Computed values

* Sc9HfAl2 in P4/mmm: DFT-r2SCAN formation energy -0.13 eV/atom
* C5H6OS in P212121: r²SCAN+rVV10 formation energy -0.12 eV/atom
* CaNaNbO4 in Cmcm, no. 63: DFT-r2SCAN formation energy -2.88 eV/atom
* Ga3RuV12 in Pmmm, no. 47: DFT-r2SCAN formation energy -0.26 eV/atom
* C12H21NO2 in P-1, no. 2: r²SCAN+rVV10 formation energy -0.19 eV/atom
* La2N3Rh in Immm, no. 71: DFT-r2SCAN formation energy -1.10 eV/atom
* C16H13BBrNO2 in P21: r²SCAN+rVV10 formation energy -0.16 eV/atom
* Mg2NiZr in P4mm, no. 99: DFT-r2SCAN formation energy -0.12 eV/atom
* AgTe8V4 in F-43m, no. 216: r²SCAN+rVV10 formation energy -0.43 eV/atom
* NaO4PbV in P21/m, no. 11: r²SCAN+rVV10 formation energy -2.17 eV/atom
* Ag4Zr in Pnma, no. 62: DFT-r2SCAN formation energy -0.04 eV/atom
* CuGe4La2Pt in Amm2, no. 38: DFT-r2SCAN formation energy -0.84 eV/atom